MgSnSSe, two-dimensional structure / PET-OMat-S (machine-learned potential) / lowest optical phonon at the zone centre (negative if imaginary): 29.78 cm⁻¹
Cu6SnMoS8 in F-43m / HSE06 hybrid DFT / calculated band gap: 1.8 eV